When Cd2TeSe in #123 (1/1 SL) is calculated with PBE, the density is 6.813 g/cm³, the mean distance to the nearest neighbour is 2.969 Å, the lattice constant a is 4.199 Å, the lattice constant c is 5.964 Å, the mean distance from Te to its 6 nearest neighbours is 2.973 Å and the mean distance from Se to its 6 nearest neighbours is 2.973 Å.